DFT results

crystal, symmetry, system, functional, cell volume per atom [Å3/atom]
GeSi4, R3m, +1% uniaxial strain along [0001], GFN1-xTB (tight binding), 22.5
ordered Sr0.5Ca0.5Hf0.5Zr0.5O3, "F-43m, no. 216", at 12 GPa, DFT (PBEsol), 12.9
Pb2HfNbO6, "P4/mmm, no. 123", +0.75% (001) biaxial strain, DFT (PBEsol), 13.7
Fe2CoPtNi4, "Pmm2, no. 25", -, PET-OMat-S (machine-learned potential), 11.7